{"compound": "amorphous InGaZnO4", "system": "In atom (bonded to 5 O; 3.84 Å from the defect) at an O vacancy holding one H (charge -1; as H on metal; the missing O was bonded to 1 In and 2 Ga; nearest metals Ga at 1.5 Å, Zn at 1.6 Å, Zn at 2.3 Å, Ga at 2.5 Å and Ga at 3.0 Å)", "method": "LAK on r2SCAN geometries", "remark": "such values missed their lab check, which had only other elements; a learned potential made the glass; metals trap two of the electrons, and in HSE06 such forms are almost never as stable as charge +1; the sign means little, as η is near 1", "quadrupole coupling C_Q of ¹¹⁵In [MHz]": -129}